gaseous Au(PMe3)⁻, in loosely held pieces, anion of: (trimethylphosphine)gold by ωB97M-V//ωB97X-D3(BJ) → ground-state spin multiplicity 1